LDA predicts that a bilayer of GaSe-type Ga2SeTe (Se-Ga-Ga-Te from the bottom) on ZrSe2 in AbC CbbC stacking (site letters run upward, cations lowercase and anions uppercase, layers constrained to equal in-plane lattice constants) (remark: not checked against measurements; rough, as the gap is nearly or fully closed) has an energy relative to AbC AccA stacking of 73.40 meV per unit cell, a van der Waals gap (distance between facing atomic planes) of 3.609 Å and a change in electrostatic potential from the bottom vacuum to the top vacuum of 540.9 mV. r2SCAN+rVV10 predicts that an antiparallel bilayer of GaSe-type AlSe on SnS2 with its upper layer shifted 7/12 of the cell's long diagonal from AbC CbbC stacking (stacking letters from the bottom up, uppercase anions and lowercase cations, common strained lattice, AbC AccA at a shift of 1/3) (remark: not checked against measurements) has an energy relative to AbC AccA stacking of 12.03 meV per unit cell, a van der Waals gap (distance between facing atomic planes) of 3.296 Å and a change in electrostatic potential from the bottom vacuum to the top vacuum of 57.8 mV. rev-vdW-DF2 gives a bilayer of GaSe-type GaInS2 (S-In-Ga-S from the bottom) on PtSe2 in AbC BaaB stacking (site letters run upward, cations lowercase and anions uppercase, layers constrained to equal in-plane lattice constants) (remark: not checked against measurements; sensitive to the choice of valence shells) an energy relative to AbC AccA stacking of 1.16 meV per unit cell and a van der Waals gap (distance between facing atomic planes) of 2.965 Å. r2SCAN+rVV10 predicts that a bilayer of GaSe-type GaInS2 (S-In-Ga-S from the bottom) on ZrS2 in AbC CbbC stacking (site letters run upward, cations lowercase and anions uppercase, layers constrained to equal in-plane lattice constants) (remark: not checked against measurements) has an energy relative to AbC AccA stacking of 70.31 meV per unit cell, a van der Waals gap (distance between facing atomic planes) of 3.632 Å and a change in electrostatic potential from the bottom vacuum to the top vacuum of 499.0 mV.